r2SCAN meta-GGA run on In2Sc6N in Fm-3m, (111) surface plane, 15.4 Å thick finished: density of states within about 0.2 eV of the Fermi energy = 1.028 states/eV per atom
DFT (PBEsol) run on Zn2Ag2Ca in I4/mmm, (100) surface plane, 6.2 Å thick finished: density of states within about 0.2 eV of the Fermi energy = 0.418 states/eV per atom
HISS run on Ni4Pt4CoFe in P4mm, (110) surface plane, 3.8 Å thick (remark: doubtful: the cells may be in different spin or electronic states, so their differences needn't come from the stated change) finished: density of states within about 0.2 eV of the Fermi energy = 0.212 states/eV per atom, spin polarisation in the vicinity of the Fermi level = 11.76 %, max. atomic spin moment ms = 3.460 μB
HSE12s run on Au4Si in C2221, (001) surface, 11.7 Å film finished: density of states within about 0.2 eV of the Fermi energy = 0.255 states/eV per atom
DFT (PBEsol) run on CuPdSr3, (010)-oriented slab, ~8 Å thick, indexed on the ordered crystal's axes, outermost Sr replaced by Na finished: density of states within about 0.2 eV of the Fermi energy = 0.518 states/eV per atom
GAM run on Cu5AgNi2 in Pmm2, (110) surface plane, 10.4 Å thick finished: density of states within about 0.2 eV of the Fermi energy = 0.529 states/eV per atom
DFT-LDA run on SnTi6Sb2 in P-62m, (10-10) surface plane, 6.2 Å thick finished: density of states within about 0.2 eV of the Fermi energy = 1.771 states/eV per atom
r2SCAN meta-GGA run on MoW8Nb2 in C2/m, (001) surface plane, 13.7 Å thick finished: density of states within about 0.2 eV of the Fermi energy = 0.694 states/eV per atom
r2SCAN+SOC run on Ag3CaSr in Cmcm, (010) surface plane, 13.9 Å thick finished: density of states within about 0.2 eV of the Fermi energy = 0.539 states/eV per atom
HSEsol run on L12 Pt3Ag in Pm-3m, (311) surface, 4.8 Å film finished: density of states within about 0.2 eV of the Fermi energy = 0.518 states/eV per atom
DFT (PBEsol) run on Bi2Ag2Ba in P4/nmm, (100) surface plane, 4.9 Å thick (remark: doubtful) finished: density of states within about 0.2 eV of the Fermi energy = 0.304 states/eV per atom
DFT-LDA run on InNi2Mg in P63/mmc, (10-10) surface plane, 11.1 Å thick finished: density of states within about 0.2 eV of the Fermi energy = 0.698 states/eV per atom
r2SCAN meta-GGA run on MoW2Ge2Si4 in I4mm, (110) surface plane, 9.1 Å thick finished: density of states within about 0.2 eV of the Fermi energy = 0.496 states/eV per atom
DFT (PBEsol) run on Al2ScSi in I-4m2, (100) surface plane, 5.8 Å thick finished: density of states within about 0.2 eV of the Fermi energy = 0.663 states/eV per atom
DFT (PBEsol) run on ZnTi6As2 in P-62m finished: density of states within about 0.2 eV of the Fermi energy = 0.697 states/eV per atom, polycrystalline shear modulus in the Voigt-Reuss-Hill approximation = 79.01 GPa, E_VRH = 200.1 GPa, elastic modulus C11 = 254.8 GPa, elastic modulus C12 = 99.64 GPa, elastic modulus C13 = 97.22 GPa
HISS run on Ag3BaSb2 in C2/m, (110) surface plane, 13.2 Å thick finished: density of states within about 0.2 eV of the Fermi energy = 0.100 states/eV per atom
DFT (PBEsol) run on Sn4NiPd2 in R-3m, (11-20) surface plane, 10.5 Å thick finished: density of states within about 0.2 eV of the Fermi energy = 0.517 states/eV per atom
r2SCAN+rVV10 run on Au2Ag6Sb in Immm, (010) surface, 17.4 Å film finished: density of states within about 0.2 eV of the Fermi energy = 0.304 states/eV per atom
HSE06 hybrid DFT run on RhCu2 in P-3m1, (0001) surface, 6.3 Å film finished: density of states within about 0.2 eV of the Fermi energy = 0.589 states/eV per atom
r2SCAN meta-GGA run on RuNi4Al5 in C2/m, (100) surface, 17.8 Å film finished: density of states within about 0.2 eV of the Fermi energy = 0.414 states/eV per atom
HSE06 hybrid DFT run on Cu4Pd4Pt in I4/mmm, (001) surface plane, 7.4 Å thick (remark: doubtful) finished: density of states within about 0.2 eV of the Fermi energy = 0.322 states/eV per atom
r2SCAN meta-GGA run on Al3CuAu2Hf3 in P-62m, (10-10) surface plane, 11.6 Å thick finished: density of states within about 0.2 eV of the Fermi energy = 0.580 states/eV per atom
r2SCAN+SOC run on In2PdLa2 in C2/m, (110) surface plane, 11.2 Å thick finished: density of states within about 0.2 eV of the Fermi energy = 0.776 states/eV per atom
DFT (PBEsol) run on Pd3ScCa2, (101)-oriented slab, roughly 10 angstroms thick, using the ordered phase's crystallographic axes finished: density of states within about 0.2 eV of the Fermi energy = 0.611 states/eV per atom
HSE06 hybrid DFT run on RhPt2Bi4, (001) film, about 12 Å thick (on the ordered crystal's own axes), with As for the outermost Bi finished: density of states within about 0.2 eV of the Fermi energy = 0.406 states/eV per atom
r2SCAN+SOC run on AgLaMgCa in P4mm, (110) surface plane, 10.6 Å thick finished: density of states within about 0.2 eV of the Fermi energy = 0.868 states/eV per atom
HSE06 hybrid DFT run on In3CuAgAu in C2/m, (110) surface plane, 4.7 Å thick (remark: doubtful) finished: density of states within about 0.2 eV of the Fermi energy = 0.351 states/eV per atom
DFT (PBEsol) run on NiRh4 in Immm, (001) surface plane, 19.7 Å thick finished: density of states within about 0.2 eV of the Fermi energy = 1.739 states/eV per atom
HSE06 hybrid DFT run on In4MgSr5, (110)-oriented slab, about 9 Å thick, with aluminum in place of the outermost indium finished: density of states within about 0.2 eV of the Fermi energy = 0.610 states/eV per atom
DFT (PBEsol) run on Y2MgSe3 in I4/mmm, (001) surface plane, 8.6 Å thick finished: density of states within about 0.2 eV of the Fermi energy = 0.538 states/eV per atom
DFT (PBEsol) run on AlIn8 in I4/mmm, (100) surface plane, 10.1 Å thick (remark: doubtful) finished: density of states within about 0.2 eV of the Fermi energy = 0.482 states/eV per atom
DFT-LDA run on MgSc4C2S in P-6m2, (11-20) surface, 5.0 Å film finished: density of states within about 0.2 eV of the Fermi energy = 0.740 states/eV per atom